gaseous GaF3(NCMe)⁺ (doublet, cation of: (acetonitrile)trifluorogallium) was studied in ωB97X-D3(BJ), where its shortest center-to-ligand Ga-F distance equals 1.705 Å, its longest Ga(center)–F(ligand) distance equals 1.847 Å, its internuclear separation R(Ga–N) equals 1.919 Å, its narrowest F–Ga–F angle equals 65 degrees, its largest angle subtended at Ga by two F atoms equals 127 degrees and its smallest F–Ga–N bond angle equals 108 degrees. Within ωB97X-D3(BJ), gaseous GaF3(PMe3)⁻ (doublet, in loosely held pieces, anion of: trifluoro(trimethylphosphine)gallium) is found to have a shortest Ga–F interatomic distance of 1.826 Å and an internuclear separation R(Ga–P) of 4.770 Å. gaseous GaF3⁺ (doublet, cation of: gallium trifluoride) was studied in ωB97X-D3(BJ), where its shortest center-to-ligand Ga-F distance equals 1.673 Å, its longest Ga(center)–F(ligand) distance equals 1.802 Å, its narrowest F–Ga–F angle equals 68 degrees and its largest angle subtended at Ga by two F atoms equals 146 degrees.